Calculated properties

NiPd2 (No. 139), neutral vacancy on the Pd sublattice by r²SCAN with the RPA's correction -> energy of a vacancy of Pd with the RPA's correction 1.83 eV
L12 TiPd3, neutral vacancy on the Pd sublattice by r²SCAN with the RPA's correction -> energy of a vacancy of Pd with the RPA's correction 2.44 eV
ScPd2Zn (No. 139), neutral vacancy on the Pd sublattice by r²SCAN with the RPA's correction -> energy of a vacancy of Pd with the RPA's correction 2.33 eV
MgPd2Ag (I4/mmm), neutral Pd vacancy by r²SCAN with the RPA's correction -> energy of a vacancy of Pd with the RPA's correction 1.45 eV
Pd3Ga (No. 139), neutral vacancy on the Pd sublattice by r²SCAN with the RPA's correction -> energy of a vacancy of Pd with the RPA's correction 0.67 eV
Pd3Zn (No. 139), neutral vacancy on the Pd sublattice by r²SCAN with the RPA's correction -> energy of a vacancy of Pd with the RPA's correction 1.24 eV
L21 Pd2TiAl, neutral vacancy on the Pd sublattice by r²SCAN with the RPA's correction -> energy of a vacancy of Pd with the RPA's correction 1.86 eV
MgPd6In (No. 225), neutral vacancy on the Pd sublattice by r²SCAN with the RPA's correction -> energy of a vacancy of Pd with the RPA's correction 1.48 eV